Crystal	Case	Method	Result
an isolated pair of neutral Tc and Hg atoms	lowest electronic state found	scalar-relativistic r2SCAN	energy of the highest occupied orbital at an internuclear distance of 0.4 Å -3.36 eV; energy of the highest occupied orbital at an internuclear distance of 0.45 Å -3.62 eV; energy of the highest occupied orbital at an internuclear distance of 0.5 Å -4.49 eV; energy of the highest occupied orbital at an internuclear distance of 0.6 Å -4.40 eV; energy of the highest occupied orbital at an internuclear distance of 0.7 Å -4.21 eV; energy of the highest occupied orbital at an internuclear distance of 0.8 Å -4.26 eV
isolated neutral Ga–Rb atom pair	lowest-energy electronic state found	scalar-relativistic r2SCAN	energy of the highest occupied orbital at an internuclear distance of 1.2 Å -3.22 eV; energy of the highest occupied orbital at an internuclear distance of 1.3 Å -3.20 eV; energy of the highest occupied orbital at an internuclear distance of 1.4 Å -3.17 eV; energy of the highest occupied orbital at an internuclear distance of 1.5 Å -3.12 eV; energy of the highest occupied orbital at an internuclear distance of 1.6 Å -3.06 eV; energy of the highest occupied orbital at an internuclear distance of 1.8 Å -2.93 eV